Calculations on Ni impurity at the fcc-Cu Σ13(431)[$\bar{1}$11] STGB (Cu substitutional site, 1.3 Å off the boundary plane, 1 solute/0.98 nm²) with DFT (r2SCAN) (remark: this method missed its lab check) yield a segregation energy from a substitutional site in bulk Cu (negative if bound) of 0.06 eV.